DFT results

SevenNet-0 (machine-learned potential) run on Nd2Ni2Al (Immm) finished: E_f = -0.5 eV atom⁻¹